Simulation summary

crystal  space group  system  theory  DOS near E_F (about ±0.4 eV) [states/eV per atom]
Ag-Cu-Ni-Sn compound AgCuNiSn  Ama2, no. 40  palladium-for-copper substitution, substitution level 1/8  HSE12s  0.302
Hf2Cr3Al  R-3m  neutral Al-on-Hf antisite, 24-atom cell  AM05  1.073